{"formula": "ordered ZnGa0.5Al0.5", "sg": "C2/m, #12", "case": "at 16 GPa", "xc": "AM05", "mean density of states in a window of roughly ±0.2 eV centred on E_F [states/eV per atom]": 0.276, "average electron speed at the Fermi level [10⁵ m/s]": 13.87}
{"formula": "Al2 Au2 Sr1", "sg": "I4/mmm, #139", "xc": "rev-vdW-DF2", "mean density of states in a window of roughly ±0.2 eV centred on E_F [states/eV per atom]": 0.499}
{"formula": "Au1 Cu4", "sg": "I4/mmm, #139", "xc": "hybrid DFT (HSE06)", "mean density of states in a window of roughly ±0.2 eV centred on E_F [states/eV per atom]": 0.248}
{"formula": "Au2 Nb3", "sg": "I4/mmm, #139", "case": "-1.2% biaxial strain parallel to (001)", "xc": "hybrid DFT (HSE06)", "mean density of states in a window of roughly ±0.2 eV centred on E_F [states/eV per atom]": 0.517, "strain energy per atom [meV per atom]": 4.747, "average in-plane stress (tensile positive) [GPa]": -3.577}
{"formula": "As1 Cu3 Se4", "sg": "P-43m, #215", "xc": "vdW-DF3-opt2", "mean density of states in a window of roughly ±0.2 eV centred on E_F [states/eV per atom]": 0.456}
{"formula": "NiSn", "sg": "P63/mmc", "case": "on the lattice of PtSn", "xc": "rSCAN", "mean density of states in a window of roughly ±0.2 eV centred on E_F [states/eV per atom]": 0.673, "average electron speed at the Fermi level [10⁵ m/s]": 5.792, "highest spin magnetic moment among all atomic sites [Bohr magnetons]": 0.000}
{"formula": "SrPbCu2Sb2", "sg": "P-3m1", "xc": "BEEF-vdW", "mean density of states in a window of roughly ±0.2 eV centred on E_F [states/eV per atom]": 0.152}
{"formula": "Ga3 Ti1 V2", "sg": "Cmmm, #65", "case": "+1.2% [010] uniaxial strain", "xc": "hybrid DFT (HSE06)", "mean density of states in a window of roughly ±0.2 eV centred on E_F [states/eV per atom]": 0.308, "strain energy per atom [meV per atom]": 0.745, "axial stress under uniaxial loading (tensile positive) [GPa]": 1.469}
{"formula": "Hf1 La1 Ni2", "sg": "Amm2, #38", "xc": "DFT (LDA)", "mean density of states in a window of roughly ±0.2 eV centred on E_F [states/eV per atom]": 0.800, "average electron speed at the Fermi level [10⁵ m/s]": 3.375}
{"formula": "Hf1 N4 Nb2 Ta1", "sg": "P4mm, #99", "xc": "DFT-PBEsol", "mean density of states in a window of roughly ±0.2 eV centred on E_F [states/eV per atom]": 0.418, "arithmetic mean of the Voigt and Reuss shear moduli [GPa]": 154.8, "modulus of elasticity (Hill average) [GPa]": 400.3, "C11 [GPa]": 545.2, "C12 [GPa]": 284.9, "C13 [GPa]": 163.8}
{"formula": "ordered Hf1.5Zr0.5N", "sg": "Amm2, #38", "xc": "DFT-PBEsol", "mean density of states in a window of roughly ±0.2 eV centred on E_F [states/eV per atom]": 0.423}
{"formula": "BaMgCu2", "sg": "R-3m", "case": "on the lattice of BaMgAu2", "xc": "DFT-PBEsol", "mean density of states in a window of roughly ±0.2 eV centred on E_F [states/eV per atom]": 0.554, "average electron speed at the Fermi level [10⁵ m/s]": 5.328}
{"formula": "P2 Te1", "sg": "P2_1/m, #11", "case": "constrained to the P2Se lattice", "xc": "r²SCAN+D3(BJ)", "mean density of states in a window of roughly ±0.2 eV centred on E_F [states/eV per atom]": 0.232}
{"formula": "Ni1 Ta1 Ti2", "sg": "P4/mmm, #123", "xc": "HISS", "mean density of states in a window of roughly ±0.2 eV centred on E_F [states/eV per atom]": 0.465, "average electron speed at the Fermi level [10⁵ m/s]": 3.614, "arithmetic mean of the Voigt and Reuss shear moduli [GPa]": 77.50, "modulus of elasticity (Hill average) [GPa]": 203.0, "C11 [GPa]": 318.0, "C12 [GPa]": 71.52}
{"formula": "Ca2 Ga2 In1", "sg": "Immm, #71", "xc": "DFT (r2SCAN)", "mean density of states in a window of roughly ±0.2 eV centred on E_F [states/eV per atom]": 0.559, "isotropically averaged Drude plasma energy [eV]": 5.267, "bulk resistivity × MFP, directional mean [10⁻¹⁶ Ω m²]": 14.56}
{"formula": "Sb1 Sc1 Se1", "sg": "P4/nmm, #129", "xc": "DFT (r2SCAN)", "mean density of states in a window of roughly ±0.2 eV centred on E_F [states/eV per atom]": 0.408}
{"formula": "Ni2AgSn2", "sg": "P3m1", "xc": "DFT (r2SCAN)", "mean density of states in a window of roughly ±0.2 eV centred on E_F [states/eV per atom]": 0.335, "isotropically averaged Drude plasma energy [eV]": 4.936, "ħω_p,ab [eV]": 5.427, "c-axis unscreened plasma energy [eV]": 3.765, "bulk resistivity × MFP, directional mean [10⁻¹⁶ Ω m²]": 14.59, "basal-plane resistivity scaling figure of merit (ρ_0λ) [10⁻¹⁶ Ω m²]": 12.57}
{"formula": "Ba2InSi3", "sg": "Cm", "case": "on the lattice of Ba2InGa3", "xc": "BEEF-vdW", "mean density of states in a window of roughly ±0.2 eV centred on E_F [states/eV per atom]": 0.546}
{"formula": "Al1 Mo7", "sg": "P4/mmm, #123", "xc": "hybrid DFT (HSE06)", "mean density of states in a window of roughly ±0.2 eV centred on E_F [states/eV per atom]": 0.530, "arithmetic mean of the Voigt and Reuss shear moduli [GPa]": 116.5, "modulus of elasticity (Hill average) [GPa]": 303.3, "C11 [GPa]": 417.6, "C12 [GPa]": 181.9, "C13 [GPa]": 174.6}
{"formula": "eta-AuSn4", "sg": "Ccce, #68", "case": "+1.5% [100] uniaxial strain", "xc": "hybrid DFT (HSE06)", "mean density of states in a window of roughly ±0.2 eV centred on E_F [states/eV per atom]": 0.395, "axial stress under uniaxial loading (tensile positive) [GPa]": 0.976}
{"formula": "Zn4RhNi", "sg": "I4/mmm", "xc": "r²SCAN+rVV10", "mean density of states in a window of roughly ±0.2 eV centred on E_F [states/eV per atom]": 0.348, "isotropically averaged Drude plasma energy [eV]": 6.164, "ħω_p,ab [eV]": 6.755, "c-axis unscreened plasma energy [eV]": 4.769, "bulk resistivity × MFP, directional mean [10⁻¹⁶ Ω m²]": 10.85, "basal-plane resistivity scaling figure of merit (ρ_0λ) [10⁻¹⁶ Ω m²]": 9.176}
{"formula": "ordered Hf0.5Zr0.5Mo2", "sg": "F-43m, #216", "xc": "AM05", "mean density of states in a window of roughly ±0.2 eV centred on E_F [states/eV per atom]": 0.536}
{"formula": "LaSn2Sb", "sg": "P4/mmm", "xc": "vdW-DF-C09", "mean density of states in a window of roughly ±0.2 eV centred on E_F [states/eV per atom]": 0.576}
{"formula": "ZrWMoN2", "sg": "Cc", "xc": "LAK", "mean density of states in a window of roughly ±0.2 eV centred on E_F [states/eV per atom]": 0.350}